Within DFT-PBEsol, Cs6OS2 (space group #164) is found to have a mean electron mass of 0.34 electron masses.